{"compound": "HfSnSiO6", "space_group": "P2", "method": "RPBE", "E_form [eV atom⁻¹]": -2.3}
{"compound": "ordered InTe0.25Se0.5S0.25", "space_group": "Pm", "system": "2D sheet, N = 2 layers", "method": "PBE+D3(BJ)", "cleavage energy [J/m2]": 0.3}
{"compound": "NaGaSSe", "space_group": "P3m1", "method": "GGA-PBE", "bulk modulus K [GPa]": 49}
{"compound": "Ag3Au", "space_group": "Pmmn", "system": "(001) facet, 10.0 Å slab", "method": "EAM (force field)", "surface energy [J/m2]": 1.0}
{"compound": "Zn2HgSe3", "space_group": "Imm2", "method": "Stillinger-Weber (force field)", "lowest optical phonon frequency at Γ (imaginary shown as negative) [1/cm]": 67.52}
{"compound": "CuNiHf2", "space_group": "Amm2", "system": "(010) facet, 8.1 Å slab", "method": "optB88-vdW", "remark": "doubtful: it includes the strain energy of another functional's geometry", "surface energy [J/m2]": 2.0}
{"compound": "MgZn5Se6", "space_group": "Pmm2", "system": "neutral Zn vacancy (site 2 of 3), 24-atom cell, from the pure elements", "method": "revPBE+D3", "remark": "doubtful: it includes the strain energy of another functional's geometry", "formation energy [eV]": 3.4}
{"compound": "B20 RuSi", "method": "DFT-LDA", "remark": "doubtful: it includes the strain energy of another functional's geometry", "E_form [eV atom⁻¹]": -0.7, "measured": "RuSi (phase not stated): formation enthalpy -67 kJ/mol (298 K)"}
{"compound": "ordered Cd0.2Zn0.8S0.2Te0.8", "space_group": "Imm2", "method": "HSE06@PBE", "calculated energy band gap [eV]": 1.7}
{"compound": "ordered MoAs1.5P0.5", "space_group": "Cm", "method": "GGA-PBEsol", "density of electronic states g(E) within roughly 0.4 eV on either side of the Fermi level [states/eV per atom]": 0.343, "E_mix (ref. MoP2 and MoAs2, both C2/m) [meV/atom]": 0.237}
{"compound": "matlockite-type BaFCl", "space_group": "P4/nmm", "system": "(100) surface, 6.5 Å film", "method": "GGA-PBEsol", "IP [eV]": 5.8}
{"compound": "ordered Sn0.25Ge0.5Si0.25O2", "space_group": "P2", "system": "neutral O vacancy defect (v_O) (next to 1 Ge, 1 Si and 1 Sn), 24-site supercell, all Δμ = 0 relative to the elemental phases", "method": "r2SCAN meta-GGA", "formation energy [eV]": 4.5}
{"compound": "Ir", "system": "neutral interstitial C (C_i), 27-atom host supercell", "method": "GGA-PBEsol", "remark": "doubtful: the average over energy may be far from the value at the Fermi level itself, and can even change the other way", "density of electronic states g(E) within roughly 0.4 eV on either side of the Fermi level [states/eV per atom]": 0.902}
{"compound": "Al4Ga2AsP2Sb3", "space_group": "Pm", "method": "GGA-PBEsol", "bulk modulus K [GPa]": 64}
{"compound": "PtSnTe4", "space_group": "P2/m", "system": "neutral Te antisite on the Pt site (Te_Pt), 24-atom host supercell", "method": "SCAN", "density of electronic states g(E) within roughly 0.4 eV on either side of the Fermi level [states/eV per atom]": 0.417}
{"compound": "Cu3Ni", "space_group": "Pmmm", "method": "GGA-PBE", "E_form [eV atom⁻¹]": 0.0}
{"compound": "AlTiO3", "space_group": "R-3", "method": "GGA-PBE", "unit cell dimension a [angstrom]": 4.934, "unit-cell edge length c [angstrom]": 13.88, "crystallographic density D_x [g/cc]": 4.184, "average nearest-neighbor distance [angstrom]": 1.903, "minimum interatomic distance [angstrom]": 1.873}
{"compound": "ordered Cd0.5Mg0.5BrI", "space_group": "Pmm2", "system": "I-site Se (Se_I) (next to 2 Cd), 1-in-8 replacement", "method": "DFT-LDA", "substitutional energy [eV]": 1.9}
{"compound": "Cd2Zn3Se2Te3", "space_group": "R3m", "system": "P substituting for Te (next to 1 Cd and 3 Zn), 11.1% P", "method": "GGA-PBEsol", "calculated largest eigenvalue gap in the neighborhood of the Fermi level [eV]": 0.202, "calculated HOMO-LUMO gap [eV]": 0.000}
{"compound": "FeMn", "space_group": "P4/mmm", "system": "(110) facet, 8.6 Å slab", "method": "GGA-PBEsol", "remark": "doubtful", "work function Φ [eV]": 4.9}
{"compound": "TaGe2", "space_group": "P3212", "method": "GGA-PBEsol", "density of electronic states g(E) within roughly 0.4 eV on either side of the Fermi level [states/eV per atom]": 0.321}
{"compound": "Cu2PBr", "space_group": "R3m", "method": "GGA-PBE", "E_form [eV atom⁻¹]": 0.0}
{"compound": "BiAlAg6", "space_group": "Pmm2", "system": "Al-site Zn (Zn_Al), 1-in-4 replacement", "method": "GGA-PBEsol", "remark": "doubtful: it includes the strain energy of another functional's geometry", "substitutional energy [eV]": 0.3}
{"compound": "Fe3Co3O8", "space_group": "R-3m", "system": "V substituting for Fe (6-fold site), 1 in 6", "method": "GGA-PBE", "density of electronic states g(E) within roughly 0.4 eV on either side of the Fermi level [states/eV per atom]": 0.726, "spin polarization near E_F [%]": -46.56, "total spin moment m_s of the cell [Bohr magnetons]": 17.51, "largest single-site spin moment (m_max) [Bohr magnetons]": 3.526}